HfZr2N3 in I4/mmm, neutral nitrogen vacancy defect (Vac_N) (next to 1 Hf and 5 Zr), 30-atom cell by GGA-PBEsol -> mean outward shift of the defect site's first shell of neighbours 0.054 Å, largest shift of a host atom 0.082 Å
W4SeTe7 in Pm, neutral tungsten vacancy defect (Vac_W) (site 1 of 4), 24-atom cell by rVV10 -> mean outward shift of the defect site's first shell of neighbours 0.027 Å, largest shift of a host atom 0.321 Å
Al2PSb in R3m, neutral aluminum vacancy defect (Vac_Al) (next to 1 P and 3 Sb), 28-atom cell by GGA-PBE -> mean outward shift of the defect site's first shell of neighbours -0.333 Å, largest shift of a host atom 0.440 Å
In3GaSe4 in P3m1, neutral indium vacancy defect (Vac_In) (site 3 of 3), 32-atom cell by PBE+D3(BJ) -> mean outward shift of the defect site's first shell of neighbours -0.770 Å, largest shift of a host atom 1.361 Å
WMoSe3Te in P3m1, neutral selenium vacancy defect (Vac_Se) (site 3 of 6), 36-atom cell by PBE+D3(BJ) -> mean outward shift of the defect site's first shell of neighbours 0.003 Å, largest shift of a host atom 0.070 Å
ScGaAlN3 in P3m1, neutral antisite gallium on the scandium sublattice (Ga_Sc), 24-atom cell by GGA-PBE -> mean outward shift of the defect site's first shell of neighbours -0.029 Å, largest shift of a host atom 0.048 Å
beta-WSi2, neutral tungsten vacancy defect (Vac_W), 27-atom cell by GGA-PBE -> mean outward shift of the defect site's first shell of neighbours -0.061 Å, largest shift of a host atom 0.127 Å
cubic spinel ZnIn2O4, neutral antisite zinc on the indium sublattice (Zn_In), 28-atom cell by GGA-PBEsol -> mean outward shift of the defect site's first shell of neighbours -0.062 Å, largest shift of a host atom 0.092 Å
InGaSe2 in P3m1, neutral selenium vacancy defect (Vac_Se) (site 1 of 6), 36-atom cell by r2SCAN+D3(BJ) -> mean outward shift of the defect site's first shell of neighbours -0.290 Å, largest shift of a host atom 0.290 Å
Mn2OS in R-3m, neutral manganese vacancy defect (Vac_Mn), 28-atom cell by GGA-PBEsol (remark: not the ground state) -> mean outward shift of the defect site's first shell of neighbours 0.105 Å, largest shift of a host atom 0.201 Å
cubic AlAs, neutral aluminum vacancy defect (Vac_Al), 32-atom cell by r²SCAN -> mean outward shift of the defect site's first shell of neighbours -0.020 Å, largest shift of a host atom 0.026 Å
Ge5Si3 in P1, neutral Ge vacancy (site 10 of 10), 32-atom cell by GGA-PBE -> mean outward shift of the defect site's first shell of neighbours -0.150 Å, largest shift of a host atom 0.466 Å
Ni3Si in P4/mmm, neutral nickel vacancy defect (Vac_Ni) (site 1 of 2), under +2% of biaxial strain in the (001) plane, 32-atom cell by GGA-PBEsol -> mean outward shift of the defect site's first shell of neighbours -0.033 Å, largest shift of a host atom 0.065 Å
RuGe in Pm-3m, neutral ruthenium vacancy defect (Vac_Ru), 32-atom cell by GGA-PBE -> mean outward shift of the defect site's first shell of neighbours -0.046 Å, largest shift of a host atom 0.046 Å
HfNbC2 in P4/mmm, neutral antisite hafnium on the niobium sublattice (Hf_Nb), 32-atom cell by r²SCAN -> mean outward shift of the defect site's first shell of neighbours 0.020 Å, largest shift of a host atom 0.022 Å
TaWS4 in P-6m2, neutral sulfur vacancy defect (Vac_S) (next to 3 W), 24-atom cell by PBE+D3(BJ) -> mean outward shift of the defect site's first shell of neighbours -0.036 Å, largest shift of a host atom 0.040 Å